barium iron titanium oxide (BaFe₂TiO₆) in Cm | r²SCAN+U | energy of formation -2.53 eV/atom
SrY2NiO5 in P212121 | r²SCAN+U | energy of formation -3.01 eV/atom
intermetallic Mn₂PdBi₂ in Cm | r²SCAN+rVV10 | energy of formation -0.18 eV/atom
intermetallic LaAg₅In₂ in Pm | r2SCAN | energy of formation -0.23 eV/atom
Sm2CrN3 in Immm | r2SCAN | energy of formation -1.36 eV/atom
Ca₂LaMg₂O₁₂Ta₂Y in P1 | r2SCAN | energy of formation -3.40 eV/atom
ZrGe2N4 in P21/m | r2SCAN | energy of formation -0.58 eV/atom
Cu₂GeO₆Zr in C2/m | r²SCAN+U | energy of formation -2.02 eV/atom